DFT results

r2SCAN meta-GGA run on SrPdInGa3 (Cmcm) finished: bulk modulus K = 60 GPa
DFT (PBEsol) run on monoclinic ordered AgGaSe0.5Te1.5 (No. 5) finished: bulk modulus K = 52 GPa
PET-OMat-S (machine-learned potential) run on La2Sc2Ge2N (I4/mmm) finished: bulk modulus K = 73 GPa
SevenNet-l3i5 (machine-learned potential) run on RbK2NbO4 (I-42m) finished: bulk modulus K = 33 GPa